DFT results

DFT-r2SCAN gives Al3Cu4 (space group I4/mmm) (+1% uniaxial strain along [001]) a mean transverse normal strain of -0.400 %.

DFT-HSE06 predicts that SnCd2STe2 (space group C2/m) has a density of electronic states g(E) within roughly 0.4 eV on either side of the Fermi level of 0.090 states/eV per atom.